Crystal, Method, Remark, "Ead, free-atom reference (negative for exothermic adsorption) [eV]"
single Cu adatom on Cu(100) with 25% of the surface-layer atoms replaced by Ga, RPBE, the same calculation in r2SCAN+rVV10 missed its lab check on metal adatoms; the added element's arrangement is assumed, -2.474
Ru adatom on W(110), RPBE, the same calculation in r2SCAN+rVV10 missed its lab check on metal adatoms, -6.224
isolated Mo_ad on Ru(0001) with a 1/4 ML O adlayer, PBEsol, "the same calculation in r2SCAN+rVV10 missed its lab check on metal adatoms; the adatom is metastable, as it's lower once it enters or rearranges the surface; the added element's arrangement is assumed", -6.201
single Ru adatom on a monolayer of Ru adopting the in-plane lattice of Mo(110), r2SCAN+rVV10, this method missed its lab check on metal adatoms; probably depends on the cell's size; the added element's arrangement is assumed, -5.509
N adatom on Co(0001), r2SCAN+rVV10, not checked against measurements, -5.027
isolated Ru adatom on a pseudomorphic Mo monolayer on Ta(110), RPBE, the same calculation in r2SCAN+rVV10 missed its lab check on metal adatoms; the added element's arrangement is assumed, -5.604
Ir adatom on Rh(111), RPBE, the same calculation in r2SCAN+rVV10 missed its lab check on metal adatoms; functionals disagree on its spin, -4.447